## rutile TiO2 with 1 Mg substituting for Ti and 1 Mg interstitial per 16 formula units, space group Cm, lowest-energy configuration sampled, fully relaxed at zero pressure
r²SCAN+rVV10 results
remark: not checked against measurements; the rutile cell can't hold a distortion that may lower it
mean bond length of Ti: 1.934 Å
shortest bond of Ti: 1.752 Å
effective coordination number of Ti: 5.4
largest displacement of Ti from its ideal site: 0.40 Å
mean bond length of Mg: 2.018 Å
shortest bond of Mg: 1.914 Å

## reaction HF* → F* + H* on Si-terminated tetragonal MoSi2(112) precovered with 14.5 F per nm², 1.24 nm² of surface per periodic cell
r²SCAN+rVV10//rev-vdW-DF2 results
remark: the same calculation in rev-vdW-DF2 missed its lab check on clean surfaces' barriers; the layer has a lower arrangement that the search missed; the surface itself rearranges; the layer rearranges into a higher form than its reference, and a lower one may exist; may include a further rebuilding of the surface
energy of the transition state relative to the gas-phase reactant: 0.53 eV
energy of the transition state less that on the clean surface, both relative to the gas: 0.50 eV

## amorphous SiO2 with 4.1 OH/nm², MoCl5 adsorbed on a full inhibitor layer of butanoic acid (bound by nPrCOOH + OH* → C4H7O2* + H2O; 3.4 per nm²), cell footprint 1.45 nm²
transition-state theory on rev-vdW-DF2//r²SCAN+rVV10 results
remark: not checked against measurements; one patch of a glass that a learned potential made; the slab has a lower form; with estimated vibrations
Arrhenius activation energy of molecular desorption (400 °C): 1.04 eV
log10 of the rate constant of molecular desorption in s⁻¹ (250 °C): 7.5
log10 of the rate constant of molecular desorption in s⁻¹ (400 °C): 9.8
log10 of the rate constant of molecular desorption in s⁻¹ (550 °C): 11.2

## gas-phase reaction GaMe2(NEtMe) → GaMe(NEtMe) + Me
CCSD(T)//PBE0-D3(BJ) results
remark: not checked against measurements
bond dissociation enthalpy at 298 K: 324.2 kJ/mol

## gaseous CF3CHF, name: 1,2,2,2-tetrafluoroethyl radical
ωB97M-V//ωB97X-D3(BJ) results
change in the cation's energy on relaxing from the neutral's geometry: -0.74 eV
change in the anion's energy on relaxing from the neutral's geometry: -0.81 eV

## P substituting for Ti at the (011) twin boundary in C54 TiSi2, 3.53 solute atoms per nm², with a the shortest axis and c the longest
r2SCAN meta-GGA results
shortest P-Si distance: 2.31 Å
shortest P-Ti distance: 2.67 Å
Bader charge of the P solute: -1.10 e
expansion normal to the boundary, relative to the clean one: 0.13 Å

## elementary step B2_ads → 2 B_ads at the Si-terminated CoSi2(111) surface
rev-vdW-DF2 results
remark: the saddle has no imaginary mode on a rigid slab; the barrier may be too low, as DFT didn't follow the whole path
B-B distance in the transition state (breaking bond): 2.54 Å
net Bader charge on the adsorbate in the transition state: -1.88 e
zero-point correction to the forward barrier: -0.05 eV

## amorphous gallium-zinc oxide (5:1 Ga:Zn), O atom (neighbours Ga at 1.86 Å (which has 4 O), Ga at 1.90 Å (4 O), Ga at 1.97 Å (3 O); 2.76 Å from the defect) at an O vacancy (charge +1; the missing O was bonded to 2 Ga and 1 Zn; nearest metals Ga at 1.8 Å, Zn at 2.0 Å, Ga at 2.7 Å, Ga at 3.2 Å and Ga at 3.7 Å)
HSE06 on r²SCAN geometries results
remark: not checked against measurements; a learned potential made the glass; this form is never the stable one in HSE06
isotropic ¹⁷O hyperfine coupling: -83.0 MHz
principal ¹⁷O hyperfine value (smallest in size): -69.0 MHz
principal ¹⁷O hyperfine value (middle in size): -69.0 MHz
principal ¹⁷O hyperfine value (largest in size): -111 MHz

## loss of a C atom from CH3NC* to the Al-terminated RuAl(100) surface, leaving CH3N* + C*
rev-vdW-DF2 results
remark: not checked against measurements
reaction energy (each species adsorbed separately): 0.48 eV

## gaseous ZrCl(OEt)⁻, doublet, anion of: chloro(ethoxo)zirconium
ωB97X-D3(BJ) results
Hirshfeld charge on the Zr atom: -0.21 e
Hirshfeld charge on the Cl atom: -0.41 e
Hirshfeld charge on the ethoxo ligand: -0.38 e
Hirshfeld spin population on the Zr atom: 1.00
Hirshfeld spin population on the Cl atom: 0.01
Hirshfeld spin population on the ethoxo ligand: 0.00

## gas-phase reaction ZrCp2Me2 + H2O → ZrCp2Me(OH) + CH4
CCSD(T)//PBE0-D3(BJ) results
remark: not checked against measurements
reaction enthalpy at 298 K: -153.8 kJ/mol

## isolated system of two neutral chromium atoms, lowest-lying state found, measured from the free-atom dissociation limit
scalar-relativistic PBE0 results
remark: not checked against measurements
interaction energy (1.8 Å apart): 0.248 eV

## amorphous indium-gallium oxide (1:1 In:Ga), O atom (neighbours Ga at 1.88 Å (which has 4 O), Ga at 2.05 Å (5 O), In at 2.27 Å (6 O), In at 2.44 Å (6 O); 3.56 Å from the defect) at interstitial H (charge -1; as H on metal; nearest metals In at 1.9 Å, In at 2.0 Å, Ga at 2.6 Å, In at 2.9 Å and Ga at 3.4 Å)
HSE06 ΔSCF on r²SCAN geometries results
remark: not checked against measurements; a learned potential made the glass; usually not the lowest form at this charge; includes a lasting rearrangement of the glass; without the cell's charged background, about 0.2 eV higher per unit of positive charge
core-level O 1s binding-energy shift (relative to its element's mean in the defect-free film): 0.15 eV

## near-interface V_N in a pseudomorphic Al0.25Ga0.75N/GaN(0001) heterostructure, depth 0.9 Å in GaN, interface 2 = N-polar (000-1) GaN meeting Al0.25Ga0.75N, 1 Al + 3 Ga nearest neighbours
r2SCAN meta-GGA results
remark: one site in one model; a metastable level in HSE06; the same calculation in HSE06 missed its lab check
transition level above valence band of GaN (+3/+2): 0.04 eV

## transition state of the gas-phase silylation Ir(EtCp)(cod) + SiH4 → Ir(SiH3)(cod) + EtCpH, singlet path, step 1 of 2; EtCpH: 1-ethylcyclopentadiene, cod: 1,5-cyclooctadiene
ωB97X-D3(BJ) results
magnitude of the imaginary frequency: 167 cm-1
total Hirshfeld charge on the first reactant's atoms: 0.02 e

## wurtzite ZnO (P63mc), Cu on Zn's site, charge +1, spin 1, about C1 symmetry, nucleus: Zn with 4 O at 1.95 to 2.04 Å, 3.21 Å from the atom with the most spin, mean of 3 alike
PBEsol on HSE06 geometries results
quadrupole coupling eQVzz/h of ⁶⁷Zn: 9.44 MHz
net spin on the atom (in its Voronoi cell): 0.009 electrons